Simulation summary

With DFT-HSE06, we obtain for BaTeI(010) surface (space group Immm, orthorhombic) (9.7 Å film) a mean nearest-neighbor separation of 3.220 Å, a slab thickness between the outermost nuclei of 9.471 Å and a closest atom–atom distance of 2.765 Å.
With HSE06+D3, we obtain for a nanosheet of SrBi2O4 (space group R-3m, rhombohedral) (2 layers) a mean nearest-neighbor separation of 2.160 Å, a distance between the outermost atomic planes of 16.41 Å and an average interlayer spacing of 10.13 Å.